Simulation summary

[r2SCAN+rVV10] NaAuZn [Pnma, no. 62]: net moment = 0.00 μB per atom